Simulation summary

| Crystal | Space group | Case | Functional | Vacuum work function [eV] |
|---|---|---|---|---|
| Ni4AgAl5(110) surface | P4/mmm, no. 123 | thickness t = 6.1 Å | PBEsol | 4.75 |
| Au3Ag8 | - | (100)-oriented film, ~9 Å thick ({510} of the parent cubic lattice), outermost Ag replaced by Pd | PBEsol | 4.68 |